First-principles data

formula & space group & method & remark & K$_0$ [GPa] \\
\hline
trigonal MoNbCr$_2$N$_4$ & P3m1, no. 156 & MACE-MPA-0 (machine-learned potential) & - & 336 \\
monoclinic AlSr$_2$GeP & P2$_1$/m, no. 11 & MACE-MPA-0 (machine-learned potential) & - & 36 \\
tetragonal Au$_4$NiCoMg$_6$ & I4/mmm, no. 139 & SevenNet-l3i5 (machine-learned potential) & - & 84 \\
hexagonal Ni$_2$PdCo$_3$ & P$\bar{6}$m2, no. 187 & DFT (PBEsol) & - & 225 \\
Ti3IrCo2 & P4/mmm & MACE-MPA-0 (machine-learned potential) & doubtful: it relaxed to a cell whose proportions differ from the given one's by over 8% & 172 \\
monoclinic Ir$_2$Ba$_2$BGe$_2$ & C2/m, no. 12 & DFT (PBEsol) & - & 63 \\
orthorhombic Al$_3$B$_2$P$_5$ & Imm2, no. 44 & DFT (PBEsol) & - & 105 \\
cubic Zn$_2$Ti$_3$O & P4$_1$32, no. 213 & DFT (PBEsol) & - & 160 \\
cubic Pt$_7$Cr & Fm$\bar{3}$m, no. 225 & MACE-MPA-0 (machine-learned potential) & - & 250 \\
rhombohedral Al$_4$CoIr$_2$ & R$\bar{3}$m, no. 166 & DFT (PBEsol) & - & 183 \\
orthorhombic ScNaP$_2$S$_6$ & Fdd2, no. 43 & DFT (PBEsol) & - & 15 \\
tetragonal PtNb$_4$Ta$_5$ & P4/mmm, no. 123 & DFT (PBEsol) & - & 209 \\